Compound & Symmetry & Case & Functional & Mean outward displacement of first-shell atoms from the defect site [Å] & Maximum host-atom displacement Δr$_{max}$ [Å] \\
\hline
Li$_{2}$CuAs & P$\bar{3}$m1 & neutral $\mathrm{V_{Cu}}$ center, 32-atom host supercell & DFT (PBEsol) & -0.023 & 0.108 \\
ZrIBr$_{2}$ & Cmcm & neutral $\mathrm{V_{I}}$ center, 32-atom host supercell & r²SCAN+D3(BJ) & 0.276 & 0.293 \\
VTaNbC$_{3}$ & P3m1 & neutral $\mathrm{v_{Ta}}$ center (site 2 of 2), 48-atom host supercell & DFT (r2SCAN) & 0.048 & 0.121 \\
AuPd$_{3}$Te$_{8}$ & No. 12 & neutral antisite Te on the Pd sublattice (TePd) (site 1 of 2), cell size N$_{atoms}$ = 36 & DFT (r2SCAN) & 0.289 & 0.326 \\